DFT results

Crystal	Symmetry	System	Functional	Remark	Result
BaSrTi2O6	P4mm	+0.8% biaxial strain in the (001) plane	r2SCAN	-	volume 13 Å³/atom
ScV₂B₆	P6/mmm, no. 191	P6/mmm atomic arrangement with 42% mixed pairs	r2SCAN	-	volume 8 Å³/atom
Y₃FeIn	Pm3̄m, no. 221	-	PBEsol	-	volume 26 Å³/atom
SrCu₆F₈	R3̄, no. 148	-	GW (G₀W₀@PBEsol)	-	computed band gap 1.4 eV
HfTiFe₃Sb₂	R3m, no. 160	-	vdW-DF3-opt2	-	computed band gap 0.6 eV
NiTa₂O₆	Cmmm, no. 65	-	rMGGAC	not the ground state	net magnetic moment 0.2 μB/atom
Lu2ScAlO6	C2/m	-3% uniaxial strain along [010]	r2SCAN	-	lowest optical phonon at the zone centre (negative if imaginary) -54.86 cm⁻¹; mean electronic relative permittivity 4.168; long-wavelength refractive index (mean over directions) 2.042
Mn₃Si₄	I4/mmm, no. 139	ferromagnetic order	MS-B86bl	-	computed band gap 0.0 eV
MgZnS₂	Pmc2₁, no. 26	uniaxially strained by -3.6% along [010], zero transverse strain	HSE06	-	computed band gap 3.9 eV
Ge₂N₂O	Cmc2₁, no. 36	-	HSE06	-	longest distance from N to its first shell of neighbours 1.828 Å
V5Se4	I4/m	+3% uniaxial strain along [100]	r2SCAN	-	density of states within about 0.2 eV of the Fermi level 0.695 states/eV per atom; energy relative to the unstrained cell 5.297 meV/atom; uniaxial stress, positive in tension 3.623 GPa
Mg₃Cd₂ZnS₆	P3m1, no. 156	-	r2SCAN	-	elastic constant C13 44.08 GPa; elastic constant C33 103.4 GPa; elastic constant C44 17.84 GPa; Poisson's ratio (Hill average) 0.352; longitudinal speed of sound in a polycrystal 5.178 km/s; transverse speed of sound in a polycrystal 2.475 km/s